Calculated properties

- the gas-phase dissociative electron attachment e⁻ + WCl5(NEt2) → WCl4(NEt2) + Cl⁻: ωB97M-V//ωB97X-D3(BJ) (remark: not checked against measurements; far from the other functionals) thermochemical onset at 0 K -1.66 eV
- Si2H6/Si-terminated NbSi2(10-12) with an Nb precoverage of 16.9 nm⁻², cell cross-section 1.53 nm^2: optB88-vdW//rev-vdW-DF2 (remark: the same calculation in rev-vdW-DF2 missed its lab check on clean surfaces; the surface itself rearranges; the layer rearranges into a lower form than its reference; an adsorbed state may be short-lived; it may split as it lands; the layer has a lower arrangement that the search missed; the layer is metastable) chemisorption or physisorption energy (negative if bound) -2.68 eV
- Si(110), with one H on each top Si atom, etch step (*Si)(*SiH)Si(OH)2 + H2O(g) → (*SiH)Si(OH)3 + *SiH (H2O breaking the Si-Si back bond; once the site has reacted with 1 H2O), 1.25 nm² cell: RPBE//r2SCAN+rVV10 (remark: r2SCAN+rVV10 missed its lab check on barriers) forward barrier from the adsorbed state 1.23 eV, energy of the transition state with respect to the infinitely separated reactants 1.03 eV, reverse barrier height 2.49 eV, overall energy barrier (largest rise from any state to a later one) 1.23 eV
- amorphous In-Ga-Zn-O (In:Ga:Zn = 10:1:1), In atom (bonded to 5 O at 2.01 to 2.31 Å), quenched structure 5, no defects: r2SCAN with semicore states (remark: such values missed their lab check, which had only other elements; a learned potential made the glass) ¹¹⁵In NMR quadrupolar coupling parameter C_Q -342 MHz
- Os_1 on Cu(110): r2SCAN+rVV10 (remark: this method missed its lab check on metal adatoms; the adatom is metastable, as it's lower once it enters or rearranges the surface) adsorption energy referenced to the isolated gas-phase atom (negative if bound) -5.149 eV
- reconstructed amorphous Si3N4 with NH2 and NH, plus 5.2 HF per nm², recoil ejection of NH3 from the surface, single-trajectory MD, 0.5899 eV outward-normal recoil of the intact NH3, which has no covalent bonds to the surface and its N 2.21 Å below the highest atom, 1.16 nm² cell, 0 K: r2SCAN molecular dynamics (remark: may be off, as the trajectory didn't conserve energy well; a learned potential made the glass) potential energy change at 181.3 fs 0.40 eV, potential energy change at 214.3 fs 0.41 eV
- gaseous MoCl3I2: ωB97M-V//ωB97X-D3(BJ) spin multiplicity M of the ground electronic state 2
- Ge-N bond-breaking reaction in wet etching of an oxidized germanium nitride surface (modeled as the cluster GeF3-NHGe(OH)3) by aqueous HF2⁻, 3 additional explicit water molecules, 1 M etchant, associative mechanism: ωB97M-V/C-PCM//B3LYP-D4 (remark: this method missed its lab check) ΔG(separated reactants → reactant complex) at 25 °C 14.7 kJ mol⁻¹, free energy of the Ge–O bond-forming transition state TS1 relative to the isolated reactants at 25 °C 12.0 kJ mol⁻¹, Gibbs free energy of the first intermediate (adduct) relative to the separated reactants at 25 °C -28.4 kJ mol⁻¹, G(INT2, adduct) − G(separated reactants) at 25 °C -22.9 kJ mol⁻¹, ΔG(TS3, 2 H transfers) vs. separated reactants at 25 °C -17.4 kJ mol⁻¹, Gibbs free energy change for forming the third intermediate (adduct) from the isolated reactants at 25 °C -30.0 kJ mol⁻¹
- bare m-HfO2(-111) surface, C atom (in C2F3O2; bonded to 3 F and C) of reacted CF3COOH (split into C2F3O2 (on Hf) and H (on O)), coverage 0.76 × 10¹⁴ cm⁻²: PBEsol ΔSCF on r2SCAN+rVV10 geometries (remark: its lab check passed, but had no case like this; other products may be lower) C 1s binding energy (referenced to the vacuum level of the adsorbate-free surface, calibrated to one measured line) 297.30 eV
- monoclinic zirconium(IV) oxide, niobium atom occupying a zirconium lattice site adjacent to a germanium atom occupying a zirconium lattice site, energetically preferred configuration in each charge state: r2SCAN (remark: not checked against measurements) relaxation volume in charge state -2 with the Fermi level at the valence band maximum 9.4 Å3, relaxation volume for q = -2, EF at the CBM 9.2 Å3
- first intermediate in Zr–O bond rupture by aqueous HF2⁻ attack on a Zr(OH)3–OZr(OH)3 cluster representing ZrO2, 2 further explicit waters, etchant at 1 mol/L, a path on which the metal first binds the new group; at this point: with the bond whole and a new group other than water on the metal: ωB97M-V/SMD//B3LYP-D4 Zr-O WBO (bond to leaving group) 0.88, charge of the central Zr in Knizia's intrinsic atomic orbital scheme 1.78 e, charge of the departing O atom in the intrinsic atomic orbital basis -0.83 e, Wiberg bond index of the newly formed Zr–F bond 0.60
- 6-cation-layer rutile (P42/mnm) SnO2(110) slab in vacuum, 2×1 surface cell, unpassivated surfaces, 1 Zn_Sn and 1 V_O per 43 Å² supercell, dopants in the central layers of the slab: r2SCAN on r2SCAN+rVV10 geometries (remark: not checked against measurements) solution energy (taking up wurtzite ZnO and giving off rutile SnO2) 2.283 eV per Zn, unsigned change in vacuum-level step relative to the undoped film 0.00 eV
- the reaction MoF5* + H* → MoF4* + HF* on Mo/N-terminated β-Mo2N(001): r2SCAN+rVV10//rev-vdW-DF2 (remark: this method puts whole depositions too far uphill; may include the slab's own magnetism) reaction energy with each species adsorbed separately 1.20 eV
- SiH2Cl2 adsorption complex on OH-covered amorphous Ta2O5, with 4.7 OH groups/nm², coverage 0.79 per nm², reacted: split into SiH2Cl (on O) and Cl (on Ta), 1 Si-Cl bond opened: ωB97M-V//r2SCAN+rVV10 (remark: not checked against measurements; one small patch, and a learned potential made the glass; the surface is metastable, as it has a lower form; other products may be lower) reactive adsorption energy relative to the gas-phase molecule (negative = exothermic) -1.85 eV
- iridium monosilicide (IrSi) (Pnma), vacancy-assisted gold migration, substitutional on the Ir site, paired with an Ir vacancy, b < a < c setting: r2SCAN (remark: not checked against measurements; an upper bound; activation energies built on it missed their lab check) Em along [010] 3.20 eV, upper-bound migration barrier for diffusion in the (001) plane 3.38 eV, upper limit on the migration energy for diffusion in all three dimensions 3.39 eV, energy of the highest solute–vacancy exchange transition state above the lowest-energy solute–vacancy pair 2.81 eV
- a Ga vacancy near the interface of Si3N4 on the polar faces of Al0.25Ga0.75N, 0.7 Å into the Al0.25Ga0.75N from interface 1, the metal face, (0001), of Al0.25Ga0.75N against Si3N4, at a site bonded to 4 N, Fermi level at the VBM of Al0.25Ga0.75N, against α-Ga: HSE06 (remark: one site in one model; includes a wider rearrangement of the stack; not converged with the cell's size; a hybrid's energy for a metal is a doubtful reference; not checked against measurements) formation energy for a defect charge of +4 3.03 eV, formation energy for a defect charge of +3 3.11 eV
- aluminium nitride (AlN), sodium atom occupying an aluminum lattice site, charge 0, spin 1, about Cs symmetry, nucleus: Al with 4 N at 1.87 to 1.89 Å, 1.89 Å from the atom with the most spin, mean of 2 alike: PBEsol on HSE06 geometries (remark: the isotropic part lacks core polarization) ²⁷Al Fermi contact coupling A_iso -10.3 MHz, ²⁷Al anisotropic hyperfine constant b (A∥ = a + 2b) 0.35 MHz
- anatase titanium(IV) oxide, vanadium atom occupying a titanium lattice site, net magnetization 0 μB (q = +1), 1 μB (q = 0): HISS (remark: the carrier changes its orbital on the way; such barriers missed their lab check, and real ones can be far lower) Marcus barrier for conduction-band electron capture by the +1 charge state 0.33 eV
- the reaction AlI4* → AlI3* + I* on Al/Cu-terminated θ-CuAl2(101): optB88-vdW//rev-vdW-DF2 (remark: the same calculation in rev-vdW-DF2 missed its lab check) transition-state energy relative to the adsorbed reactant 0.34 eV
- short-circuited ZrN(111)/wz-Zn0.67Mg0.33O(0001)/ZrN(111) heterostructure with each electrode terminated by its N plane, single-domain film 8 cation planes thick, atomically sharp contacts, less abundant cation ordered in zigzag chains, rock-salt ZrN strained to match the film, interface at the tail of the polarization vector: r2SCAN+rVV10 (remark: not checked against measurements; an electrode reconstructed) Mg(film)–Zr(electrode) contacts per unit interface area 3.7 per nm², smallest interatomic separation between film-side Mg and electrode-side Zr 3.02 Å, mean interfacial bond length between film Mg and electrode Zr 3.02 Å
- fluorine-assisted abstraction Si2H6* + F* → SiH3SiH2* + HF* on Ir(211) precovered with 12.8 F per nm², cell cross-section 1.09 nm^2: optB88-vdW//rev-vdW-DF2 (remark: the same calculation in rev-vdW-DF2 missed its lab check on clean surfaces' barriers; the layer rearranges into a higher form than its reference, and a lower one may exist; a pose with a barely broken bond is lower; an adsorbed state may be short-lived; it may split as it lands; an earlier saddle may be higher; the top lies below the separated reactants or products) activation barrier with respect to the separately adsorbed reactants -0.27 eV
- amorphous In-Ga-Zn-O (In:Ga:Zn = 5:1:6), O atom (bonded to 2 In and 2 Zn at 1.93 to 2.24 Å), quenched structure 6, no defects: r2SCAN with semicore states (remark: such values missed their lab check; a learned potential made the glass) ¹⁷O QCC (C_Q) -1.94 MHz
- Ti(NMe2)4 adsorbed on bare hexagonal La2O3(0001), coverage 0.83 per nm², intact: r2SCAN+rVV10 net Bader charge of the adsorbate -0.09 e, shift in the local vacuum level above the surface upon adsorption -0.22 eV
- gaseous SiF2Br, name: bromodifluorosilyl radical: binary-encounter-Bethe (BEB) theory on G0W0 levels//ωB97X-D3(BJ) (remark: not checked against measurements) total electron impact ionisation cross-section at 10 eV 0.00170 Å², total electron impact ionisation cross-section at 12 eV 0.171 Å², total electron impact ionisation cross-section at 15 eV 1.06 Å², total electron impact ionisation cross-section at 20 eV 2.79 Å², total electron impact ionisation cross-section at 30 eV 5.57 Å², total electron impact ionisation cross-section at 50 eV 7.97 Å²
- the aqueous conversion of [SbBr(OH)2(H2O)] (seesaw, singlet) to [SbBr(OH)2(H2O)2] (square pyramidal, singlet), balanced by liquid water: r2SCAN-D4/SMD//B3LYP-D4 with no outer waters (remark: not checked against measurements) standard Gibbs free energy change at 25 °C 11.2 kJ mol⁻¹
- clean C54-TiSi2(001) slab, surface Ti atom (bonded to 8 Si, and to 2 C of the adsorbate; level with the adsorbate-free surface's top heavy atom) beside intact adsorbed C2H2, coverage 0.64 × 10¹⁴ cm⁻²: PBEsol ΔSCF on r2SCAN+rVV10 geometries (remark: its lab check passed, but had no case like this; the thin slab distorts; the surface is metastable, as it has a lower form; its calibration, in a metal, may not carry over) Ti 2p3/2 BE (vs. EF, one-point calibration to experiment) 453.68 eV
- (111) surface of germanium with one H atop every top-layer Ge atom, etch step (*Ge)GeCl3 + H(g) → *Ge• + GeHCl3(g) (H• breaking the last Ge-Ge back bond), 1.25 nm^2 surface supercell: HSE06-D3(BJ)//r2SCAN+rVV10 with a CCSD(T) cluster correction (remark: this method missed its lab check on barriers; its electronic state is in doubt; semilocal DFT tends to lower or remove radicals' barriers) activation energy Ea, referenced to the adsorbed state 0.60 eV, ETS − E_separated reactants 0.60 eV
- aluminum-assisted abstraction MoCl5* + Al* → MoCl4* + AlCl* on Mo(110) precovered with 14.3 Al per nm², cell cross-section 1.12 nm^2: harmonic transition-state theory on r2SCAN+rVV10//rev-vdW-DF2 (remark: the same calculation in rev-vdW-DF2 missed its lab check on clean surfaces' barriers; it may split as it lands; a lower path, on which other bonds change too, may exist; may be too fast, as any rise to the separated fragments isn't counted) log10 of the site-normalized forward rate constant in s⁻¹ at unit coverages, 200 °C 2.8, log10 of the site-normalized forward rate constant in s⁻¹ at unit coverages, 300 °C 4.7, log10 of the site-normalized forward rate constant in s⁻¹ at unit coverages, 400 °C 6.0
- HfH2(CH3O)2 + AlH3 → HfH3(CH3O) + AlH2(CH3O) (gas-phase ligand exchange): r2SCAN-D4//ωB97X-D3(BJ) (remark: not checked against measurements) enthalpy change from reactants to products at 298 K 68.6 kJ mol⁻¹
- glassy Zr2Al2O7, one N2 molecule, most stable location in one simulation box, center-to-nearest-atom distance in undisturbed glass: 1.81 Å, shortest contact: N···O 2.40 Å: rev-vdW-DF2 on r2SCAN+rVV10 geometries (remark: not checked against measurements; a learned potential made the glass; bonds of the glass change; for the intact gas, which may also react with the glass) dissolution energy (referenced to the free gas, negative if favorable) 1.07 eV
- Si0.5Ge0.5(100)-(2×1), with one Cl on each dimer atom, one impact of a neutral 15 eV Ar atom, incident along the normal, aimed at a point 0.1 Å from the middle of the widest gap between the top atoms, on a line that passes 1.85 Å from Ge 1.2 Å below the top and 0.23 Å from Ge 2.5 Å below the top, slab at 0 K, at the moment of the greatest force on the projectile: r2SCAN+rVV10 on r2SCAN geometries (remark: not checked against measurements; one trajectory, not a mean) system potential energy measured from that of the unperturbed target and the free projectile 10.96 eV
- wurtzite GaN (P63mc), Mn on Ga's site next to interstitial F, charge -1, spin 2, about Cs symmetry, nucleus: Ga with 4 N at 1.94 to 1.95 Å, 3.19 Å from the atom with the most spin, mean of 2 alike: DD-PBE0 on HSE06 geometries (remark: the isotropic part lacks core polarization) isotropic hf interaction constant a of ⁶⁹Ga 17.3 MHz, b(⁶⁹Ga) (axial hf term, A∥ = a + 2b) 1.08 MHz